K₆SbBi in P6̄m2 by PBE -> volume 45 Å3/atom
Li₄NbAu₃O₈ in C2/m by revPBE -> volume 12 Å3/atom
GeSn₂N₄ in I4̄2d by PET-OMat-S (machine-learned potential) -> volume 14 Å3/atom
ordered Ta₀.₅Nb₀.₅O₂ in Pmmm, -2.4% uniaxial strain along [010] by PBEsol -> volume 12 Å3/atom